Simulation summary

Compound & Symmetry & Theory & Result & experiment \\
\hline
SrSiB2O6 & C2/c, monoclinic & DFT-PBE & energy of formation -2.44 eV per atom & - \\
SrMn2O4 & P2_1/c, monoclinic & r2SCAN+U+rVV10 & energy of formation -2.40 eV per atom & - \\
CsRb(SCN)2 & P1, triclinic & DFT (r2SCAN) & density 2.68 g/cm³; cohesive energy 4.54 eV/atom & - \\
manganese monosulfide (MnS) & P-43m, cubic & DFT-PBE & energy of formation -0.63 eV per atom & MnS (alabandite, Fm-3m): formation enthalpy -213.8 kJ/mol, or -1.108 eV/atom (298.15 K) \\
TaO2Cl2 & P2/c, monoclinic & r2SCAN+rVV10 & density 5.10 g/cm³; energy above competing phases 21 meV/atom; cohesive energy 5.51 eV/atom & - \\
FeCo2B & I-4, tetragonal & DFT-PBE & net moment 1.11 μB per atom & - \\
V4S9Br4 & P4/nmm & r2SCAN+rVV10 & theoretical least direct gap 0.93 eV & - \\
VTcBr2Cl4 & C2, monoclinic & r2SCAN+rVV10 & energy of formation -1.21 eV per atom & - \\